First-principles data

Q: What does r²SCAN+rVV10+SOC give for 2H-molybdenum disulphide (2 GPa)?
A: The enthalpy relative to the octahedral (1T) structure is -289.4 meV/atom.